Simulation summary

Within r²SCAN+rVV10, a loss peak (mostly the umbrella of CH3 bonded to Ru and Si) in the infrared difference spectrum (after less before, reacting groups only, field normal to the surface, 20 cm-1 line width) of the step Cl* + SiMe3* → SiMe3Cl (earlier: SiMe3Cl dissociates at its bond to Cl) on bare Ru(0001) surface (1.0 nm² cell) (remark: not checked against measurements; the product may have lower forms) is found to have an infrared intensity lost (per cell, as that of one line of the same height) of 2.4 km/mol.